DFT results

TiNi3GeSi3 (space group Pm, #6) by DFT-r2SCAN -> mean atomic volume 13.2 A^3/atom